With DFT (r2SCAN), we obtain for intermetallic Nb$_{2}$Sn (space group No. 139) a ħΩ_p of 4.0 eV, an rms Fermi velocity of 0.52 ×10⁶ m/s, a D(E$_{F}$) including both spins of 0.42 per eV per atom, an electron–phonon coupling constant λ of 0.29, an electron–phonon transport coupling constant λ$_{tr}$ of 0.33 and a phonon energy at which the cumulative transport electron-phonon coupling reaches half its total of 21 meV.

With HSE06 + spin-orbit coupling, we obtain for valence-band holes in ordered Cd$_{0.5}$Zn$_{0.5}$Se (space group No. 160) a 900 K Seebeck coefficient when doped to 1e+18 carriers per cubic centimeter of 651 uV/K, a 900 K Seebeck coefficient when doped to 1e+19 carriers per cubic centimeter of 454 uV/K, a 900 K Seebeck coefficient when doped to 1e+20 carriers per cubic centimeter of 268 uV/K and a 900 K Seebeck coefficient when doped to 1e+21 carriers per cubic centimeter of 120 uV/K.

Calculations on the Ga 2p3/2 XPS peak of chalcopyrite CuGaS$_{2}$ (space group No. 122) with hybrid DFT (HSE06) yield a binding energy relative to the valence band maximum of 1114.26 eV.

With DFT (r2SCAN), we obtain for In$_{2}$(TeO$_{3}$)$_{3}$ (space group No. 62) an average energy of the polar longitudinal-optic modes of 51 meV.

With DFT (r2SCAN), we obtain for intermetallic Sc$_{5}$Sn$_{3}$ (space group No. 193) a mean CLTE (100 K) of 7.6 ppm/K, a mean CLTE (200 K) of 10.5 ppm/K, a mean CLTE (300 K) of 11.3 ppm/K, a mean CLTE (400 K) of 11.6 ppm/K, a mean CLTE (500 K) of 11.8 ppm/K and a mean CLTE (700 K) of 12.0 ppm/K.

With HSE06 + spin-orbit coupling, we obtain for LaP5 (space group P21/m) an intrinsic conductivity per unit relaxation time (σ/τ) along the best-conducting principal axis at T = 300 K of 2.3e-05 ×10¹⁸ per Ω m s, an intrinsic conductivity per unit relaxation time (σ/τ) along the best-conducting principal axis at T = 600 K of 0.024 ×10¹⁸ per Ω m s, an intrinsic conductivity per unit relaxation time (σ/τ) along the best-conducting principal axis at T = 900 K of 0.31 ×10¹⁸ per Ω m s, a second-largest principal value of intrinsic σ/τ at 300 K of 1.4e-05 ×10¹⁸ per Ω m s, a second-largest principal value of intrinsic σ/τ at 600 K of 0.016 ×10¹⁸ per Ω m s and a second-largest principal value of intrinsic σ/τ at 900 K of 0.23 ×10¹⁸ per Ω m s.

With HSE06 + spin-orbit coupling, we obtain for holes in Cs2LiPO4 (space group Cmc21) (remark: The holes are so heavy that they may hop rather than move in bands, which the calculation assumes) a largest ratio of power factor to scattering time at 300 K of 10 ×10¹⁰ W/(m K² s), a largest ratio of power factor to scattering time at 600 K of 12 ×10¹⁰ W/(m K² s) and a largest ratio of power factor to scattering time at 900 K of 12 ×10¹⁰ W/(m K² s).

With DFT (r2SCAN), we obtain for CaY2O4 (space group Cmcm) (remark: without LO-TO splitting) a highest optical phonon frequency at Γ of 603 cm-1.

With DFT (r2SCAN), we obtain for HfO$_{2}$ (hafnium oxide) (space group No. 137) an optical dielectric constant of 4.73, a refraction index of 2.17, a birefringence magnitude of 0.109, a normal-incidence reflectance below the band gap of 0.137, an electronic contribution to the polarizability of 4.40 Å³ per formula unit and a highest polar LO phonon frequency of 724 cm-1. In experiments on HfO2 (phase not stated), the electronic permittivity is 4 (from refractive index squared) and the refractive index is 1.95 (infrared).

Calculations on Cu$_{7}$V$_{6}$O$_{19}$ (copper vanadium oxide) (space group No. 2) with hybrid DFT (HSE06) yield an optical dielectric constant of 8.66, a refraction index of 2.94, a birefringence magnitude of 0.220, a normal-incidence reflectance below the band gap of 0.243 and an electronic contribution to the polarizability of 57.8 Å³ per formula unit.

With DFT (r2SCAN), we obtain for AmAsO$_{4}$ (space group No. 88) (300 K) a 100 × F$_{cubic}$/F$_{harmonic}$ at classical thermal displacements of 15, a percent 4-phonon contribution to τ⁻¹ of heat-carrying phonons of 3 and a percentage of lattice thermal conductivity from wave-like tunnelling of 3.

Calculations on Bi$_{2}$MgSe$_{4}$ (bismuth magnesium selenide) (space group No. 166) with r2SCAN + spin-orbit coupling (remark: The undoped crystal's own electrons and holes change the coefficient by 10 μV/K or more up to 10¹⁸ per cm³ at 600 K and up to 10¹⁹ at 900 K, and the second set's often at heavier doping and lower temperature too. Those values, of which some even have their sign reversed, hang on the gap, and on giving electrons and holes the same relaxation time. r2SCAN usually makes a gap too narrow. HSE06 gives these bands a gap of 0.51 eV) yield an intrinsic Seebeck coefficient along the a axis at 300 K of -374 uV/K, an intrinsic Seebeck coefficient along the a axis at 600 K of -217 uV/K, an intrinsic Seebeck coefficient along the a axis at 900 K of -153 uV/K, an undoped thermopower at 300 K with ∇T along c of 163 uV/K, an undoped thermopower at 600 K with ∇T along c of 138 uV/K and an undoped thermopower at 900 K with ∇T along c of 137 uV/K.